DFT results

low quartz (SiO2), C_O, charge +1, spin 1/2, about C1 symmetry, nucleus: O with 1 C at 1.38 Å and 1 Si at 1.67 Å, 1.38 Å from the atom with the most spin by HSE06 (remark: this charge is never the stable one) => isotropic part of the ¹⁷O hyperfine tensor -17.8 MHz, anisotropic ¹⁷O hyperfine coupling constant b (A∥ = a + 2b) -25.9 MHz, CQ(¹⁷O) -10.2 MHz, η 0.18, N↑ − N↓ in the atom's Voronoi cell 0.141 electrons, Ns↑ − Ns↓ in the atom's PAW sphere 0.003 electrons
ε1-Cu3Ge (Pmmn), with the a axis shorter than b by PBEsol (remark: not checked against measurements) => ρ₀λ product along a (constant mean free path approximation) 8.48 ×10⁻¹⁶ Ω m², ρλ along the b axis at constant λ 9.07 ×10⁻¹⁶ Ω m², ρ₀λ product along c (constant mean free path approximation) 11.4 ×10⁻¹⁶ Ω m², orientation-averaged ρ₀λ figure of merit in the constant-mean-free-path approximation 9.49 ×10⁻¹⁶ Ω m²